compound; system; method; remark; result
the reaction Ir(Cp)* + H* → Ir* + CpH* on Si-terminated IrSi(011) (axes b < a < c); -; RPBE//rev-vdW-DF2; this method puts whole depositions too far uphill; reaction energy for separately adsorbed reactants and products 1.42 eV
clean (110) surface of Mo; "reaction TiCl2* → TiCl* + Cl* (further dissociation; following TiCl4 → TiCl3* + Cl* and then TiCl3* → TiCl2* + Cl*; the grafted Ti is bonded to four Mo of the surface), 1.12 nm² cell"; rev-vdW-DF2//r²SCAN+rVV10; "not checked against measurements; the initial surface has a lower form"; "reaction energy 0.06 eV; best-site reaction energy to the product, among the sites sampled -0.01 eV"
conversion of adsorbed WF6 and adsorbed silicon into adsorbed WF5 and adsorbed SiF on W(110); -; r²SCAN+rVV10//rev-vdW-DF2; "this method puts whole depositions too far uphill; an adsorbed state has a lower form, perhaps behind a barrier"; reaction energy for separately adsorbed reactants and products -2.44 eV
amorphous Si3N4 film surface with NH2 and NH site densities of 4.3 and 4.3 nm⁻², respectively; reaction N-H* + MoF6 → N-MoF5* + HF, 1.16 nm² cell; optB88-vdW//r²SCAN+rVV10; "not checked against measurements; its edge-sharing tetrahedra may be unusually reactive; one patch of a glass that a learned potential made; the slab has a lower form"; "reaction energy before product desorption, relative to the separated reactants -0.74 eV; reaction energy from the separated reactants to the separated products -0.47 eV; ΔE_des (gaseous product) 0.28 eV"
the reaction H2O* → OH* + H* on Si-terminated tetragonal WSi2(112); -; r²SCAN+rVV10//rev-vdW-DF2; not checked against measurements; reaction energy for separately adsorbed reactants and products -1.64 eV
amorphous HfO2 with 6.7 OH per nm²; "reaction Hf(NMe2)4 → HfC8H24N4(H)* (in which the surface's O-H bond parts, with what it took from the surface in brackets; Hf(NMe2)4 = tetrakis(dimethylamido)hafnium) at a full inhibitor layer of butylamine (bound by BuNH2 + OH* → C4H10N* + H2O; 4.2 per nm²), less one molecule per cell,, 1.19 nm² cell"; HSE06-D3(BJ)//r²SCAN+rVV10; "not checked against measurements; one patch of a glass that a learned potential made"; reaction energy before product desorption, relative to the separated reactants -0.93 eV
bare ruthenium(0001); "reaction [C3H8N]* + HfCl4 → Cl* + [C3H8N]HfCl3* at a full inhibitor layer of trimethylamine (bound by NMe3 → C3H8N* + ½ H2; 3.2 per nm²), 1.57 nm² cell"; rev-vdW-DF2//r²SCAN+rVV10; not checked against measurements; reaction energy before product desorption, relative to the separated reactants -0.92 eV
bare copper(111); "reaction [C6H6N]* + HfCpCl3 → Cl* + [C6H6N]Hf(C5H5)Cl2 (HfCpCl3 = trichloro(cyclopentadienyl)hafnium) at a full inhibitor layer of aniline (bound by aniline → C6H6N* + ½ H2; 5.4 per nm²), 1.48 nm² cell"; optB88-vdW//r²SCAN+rVV10; "not checked against measurements; a surface atom is drawn up, over an unknown barrier; the separated products may be too high"; reaction energy from the separated reactants to the separated products 1.43 eV
the reaction CHNH2* → CNH2* + H* on Ni(111); -; RPBE//rev-vdW-DF2; not checked against measurements; reaction energy for separately adsorbed reactants and products -0.71 eV
reaction Rh(hfac)* + O* → Rh(CF3C(O)CC(CF3)O)* + OH* on Rh(111); hfac: hexafluoroacetylacetonate; RPBE//rev-vdW-DF2; this method puts whole depositions too far uphill; reaction energy for separately adsorbed reactants and products 0.36 eV
decomposition of SiF3I* into SiF3* and I* over Si/Ti-terminated TiSi2(131) in the C54 phase (lattice constants ordered a < b < c); -; optB88-vdW//rev-vdW-DF2; not checked against measurements; reaction energy for separately adsorbed reactants and products -1.87 eV
Langmuir–Hinshelwood reaction of H2O* with O* giving 2 OH* on Al/Ni-terminated NiAl(110); -; r²SCAN+rVV10//rev-vdW-DF2; not checked against measurements; reaction energy for separately adsorbed reactants and products -0.14 eV